| Formula | System | Functional | Remark | log10 k_−1 (k_−1 in s⁻¹, reverse step, ZPE-corrected) at 125 °C | log10 k_−1 (k_−1 in s⁻¹, reverse step, ZPE-corrected) at 400 °C |
|---|---|---|---|---|---|
| interface model 3 of SiO2 on Si(001) | Si dangling bond (backed by three Si, a centre of the Pb family) near the interface, 0.9 Å into the Si from interface 1, total charge 0, reaction: Si-H + HF → Si-F + H2 | r2SCAN + transition-state theory with a kT/h prefactor | one path at one site in one model; the products have a lower arrangement; not checked against measurements | -11.6 | -1.3 |